Calculated properties

We ran PBEsol on the (100) surface of Ti2Ni2Al (P4/mbm) (6.7 Å film) and found that its density of states within about 0.2 eV of the Fermi level is 1.073 states/eV per atom. When the (10-10) face of Hf2Mn3Ga (P63/mmc, hexagonal) (4.2 Å thin film) is calculated with r²SCAN, the density of states within about 0.2 eV of the Fermi level is 0.905 states/eV per atom, the spin polarisation near the Fermi level is -47.60 % and the largest spin moment on one atom is 4.075 μB. We ran r²SCAN on the (001) surface of Ta5Ru6Cu (Immm) (6.6 Å film) and found that its density of states within about 0.2 eV of the Fermi level is 0.867 states/eV per atom. When the (10-10) face of Mg3La3PdIn2 (P-62m, hexagonal) (19.8 Å thin film) is calculated with r2SCAN+SOC, the density of states within about 0.2 eV of the Fermi level is 0.977 states/eV per atom. We ran HSE06 on the (110) face of Pd2Au2Cu (C2/m, monoclinic) (3.5 Å thin film) and found that its density of states within about 0.2 eV of the Fermi level is 0.263 states/eV per atom. We ran BEEF-vdW on the (10-10) surface of Ti3Co2Cu (P-3m1) (10.9 Å film) and found that its density of states within about 0.2 eV of the Fermi level is 1.169 states/eV per atom, its spin polarisation near the Fermi level is 5.29 % and its largest spin moment on one atom is 0.338 μB. We ran vdW-DF3-opt1 on the (110) face of Ba6Mg2In (Fmmm, orthorhombic) (11.2 Å thin film) and found that its density of states within about 0.2 eV of the Fermi level is 1.139 states/eV per atom. When the (110) surface of Heusler TiPd2Al (Fm-3m) (15.3 Å film) is calculated with r²SCAN, the density of states within about 0.2 eV of the Fermi level is 0.677 states/eV per atom. We ran rVV10 on Ni2Al2Se5 (P-3m1, trigonal) (remark: not the ground state; doubtful) and found that its density of states within about 0.2 eV of the Fermi level is 0.463 states/eV per atom, its shear modulus (Hill average) is 20.78 GPa, its Young's modulus (Hill average) is 54.01 GPa, its elastic constant C11 is 102.5 GPa, its elastic constant C12 is 34.54 GPa and its elastic constant C13 is 20.82 GPa. We ran PBEsol on the (110) face of RhPdNiAl (F-43m, cubic) (4.2 Å thin film) and found that its density of states within about 0.2 eV of the Fermi level is 1.168 states/eV per atom, its spin polarisation near the Fermi level is -60.22 % and its largest spin moment on one atom is 0.615 μB. We ran LDA on the (110) face of W4Pt5Cu (P4/mmm, tetragonal) (7.7 Å thin film) and found that its density of states within about 0.2 eV of the Fermi level is 0.753 states/eV per atom. We ran r²SCAN on Sc2Pd3Sn2 (R3m, rhombohedral) and found that its density of states within about 0.2 eV of the Fermi level is 0.635 states/eV per atom. When PdAuSn6Sb2 (C2) is calculated with r²SCAN (remark: doubtful), the density of states within about 0.2 eV of the Fermi level is 0.386 states/eV per atom. We ran r2SCAN+SOC on LaCuIn2 (Cmcm, orthorhombic) and found that its density of states within about 0.2 eV of the Fermi level is 0.403 states/eV per atom. When the (101) surface of PtAu4 (I4/m) (6.9 Å film) is calculated with r2SCAN+SOC, the density of states within about 0.2 eV of the Fermi level is 0.357 states/eV per atom. We ran LDA (VWN) on the (100) face of Ir8Ni (I4/mmm, tetragonal) (8.1 Å thin film) and found that its density of states within about 0.2 eV of the Fermi level is 1.305 states/eV per atom. When a (10-11)-oriented slab of Pt2PdIn4 (slab thickness of about 7 Å, indexed in the ordered cell, In atoms nearest the surface replaced with Ga) is calculated with TM, the density of states within about 0.2 eV of the Fermi level is 0.378 states/eV per atom. When the (110) face of Sr4Mg3Ag (P4/mmm, tetragonal) (11.4 Å thin film) is calculated with r²SCAN (remark: doubtful), the density of states within about 0.2 eV of the Fermi level is 0.950 states/eV per atom. When the (11-20) face of Be2Zr (P6/mmm, hexagonal) (9.5 Å thin film) is calculated with HSE06, the density of states within about 0.2 eV of the Fermi level is 0.746 states/eV per atom. When the (001) face of Hf2Sb (I4/mmm, tetragonal) (18.9 Å thin film) is calculated with HSEsol, the density of states within about 0.2 eV of the Fermi level is 0.895 states/eV per atom. We ran HSE06 on the (10-10) face of LaY2In6 (P6/mmm, hexagonal) (7.4 Å thin film) (remark: doubtful) and found that its density of states within about 0.2 eV of the Fermi level is 0.518 states/eV per atom. We ran r²SCAN on the (100) surface of MoCoNi2 (I4/mmm) (7.0 Å film) and found that its density of states within about 0.2 eV of the Fermi level is 1.160 states/eV per atom. We ran LDA on the (001) surface of Ba2NiO4 (I4/mmm) (12.9 Å film) and found that its density of states within about 0.2 eV of the Fermi level is 1.094 states/eV per atom. We ran PBEsol on the (100) face of CoNiInSb (P21, monoclinic) (9.7 Å thin film) and found that its density of states within about 0.2 eV of the Fermi level is 0.882 states/eV per atom.